{"formula": "MgCd2Zn3O6", "sg": "Cm, No. 8", "xc": "DFT-PBEsol", "formation energy [eV/atom]": -1.5}
{"formula": "Cd2Mn3O8", "sg": "P63mc, No. 186", "case": "neutral O vacancy (VO) (next to 1 Cd and 3 Mn), 26-atom simulation cell", "xc": "WC", "net spin moment of the cell [μB]": 18, "largest spin moment on one atom [μB]": 2.780}